Formula, Symmetry, System, Functional, Remark, Formation energy [eV]
YAgPd6O8, Pm-3, "neutral Pd vacancy, 32-atom cell, from the pure elements", DFT-PBEsol, -, 1.22
RbLiCdS2, "I-4m2, no. 119", "neutral lithium-on-cadmium antisite (LiCd), 25-atom cell, from the pure elements", DFT-PBEsol, -, 0.25
Ir3PtAl4, "P4/mmm, no. 123", "neutral platinum vacancy (VPt), 32-atom cell, from the pure elements", DFT (r2SCAN), -, 1.70
CrAsSe, "Pca2_1, no. 29", "neutral selenium vacancy (VSe), 24-atom cell, from the pure elements", DFT-PBEsol, -, 3.06
AuCu5, Cmmm, "neutral Cu vacancy (site 1 of 3), 36-atom cell, Au-rich", r2SCAN+SOC, doubtful: it includes the strain energy of another functional's geometry, 0.72
B1 indium monoarsenide, -, "neutral silver interstitial (Ag_i), 32-atom cell, In-rich", hybrid DFT (HSE06), doubtful: it includes the strain energy of another functional's geometry, 0.30
Sc2RhIn8, "P4/mmm, no. 123", "neutral interstitial indium (In_i), 33-atom cell, from the pure elements", PET-MAD-S 1.6 (machine-learned potential), -, 2.05
BaCu2GeS4, P3121, "neutral S vacancy (site 2 of 2), 24-atom cell, from the pure elements", hybrid DFT (HSE06), doubtful: it includes the strain energy of another functional's geometry, 2.02
Sc5Pd2Au, "I4/mcm, no. 140", "neutral scandium-on-gold antisite (ScAu), 32-atom cell, from the pure elements", DFT (r2SCAN), -, 2.42
MgSn2HgSe4, "P2/m, no. 10", "neutral tin vacancy (VSn) (site 1 of 2), 32-atom cell, from the pure elements", DFT (r2SCAN), -, 0.41
Ag2ZnSiTe4, I-42m, "neutral Te vacancy, 32-atom cell, from the pure elements", DFT (LDA), doubtful: it includes the strain energy of another functional's geometry, 2.67
PtPd5As, "P4/mmm, no. 123", "neutral palladium vacancy (VPd) (11-fold site), 28-atom cell, from the pure elements", DFT (r2SCAN), -, 1.11
SrCa3Ag4, "Pmm2, no. 25", "neutral strontium vacancy (VSr), 32-atom cell, from the pure elements", DFT-PBEsol, -, 2.11
HfZrSbAs, P-6m2, "neutral Sb-on-Zr antisite, 32-atom cell, from the pure elements", DFT-PBEsol, -, 3.70
Ti2Ru3Ga, "P-3m1, no. 164", "neutral titanium-on-ruthenium antisite (TiRu) (next to 1 Ga, 6 Ru and 7 Ti), 36-atom cell, from the pure elements", r2SCAN+SOC, doubtful: it includes the strain energy of another functional's geometry, 1.12
GaBP2, "Pmc2_1, no. 26", "neutral interstitial gallium (Ga_i), 32-atom cell, from the pure elements", r2SCAN+D3(BJ)-ATM, -, 3.94